Computed values

Within MS1, Sr₂SnPbBr₈ (C2/m, No. 12) (remark: doubtful: it includes the strain energy of another functional's geometry) is found to have an energy of mixing from SrSnBr4 and SrPbBr4 in the P2/m structure of 0.079 meV/atom.